Simulation summary

[Sc(C₃H₃O₄)(H₂O)₅]²⁺(aq), pentagonal bipyramidal, singlet, ligand bound by 2 carboxyl O, protonated at carboxyl O; ligand, in any protonation state: malonate / B3LYP-D4/C-PCM with no outer waters / Sc–O(carboxy) bond length, shortest: 2.193 Å / Sc–O(ligand carboxyl) bond length (max.): 2.215 Å / shortest bond distance between scandium and an aqua ligand: 2.160 Å / longest Sc–O(H2O) bond: 2.187 Å